* Ca₂RhGeSn (C2/m), neutral vacant Rh site, cell size N_atoms = 30: HISS density of states within about 0.4 eV of the Fermi level 0.349 states/eV per atom
* Cs10AgAuO4Te2 (I4/mmm): MS2 (remark: doubtful) mean electron effective mass 1.07 m_e
* WReSSe₃ (Pmn2₁), ultrathin sheet, 2-layer: HSE03+SOC (remark: doubtful: the cells may differ in a second way, such as a distortion that only some of them made, so their differences needn't come from the stated change) density of states within about 0.2 eV of the Fermi level 0.390 states/eV per atom
* Hf₂Ta₅NbC₈ (R3m): r2SCAN lattice constant a 3.188 Å, lattice constant c 62.34 Å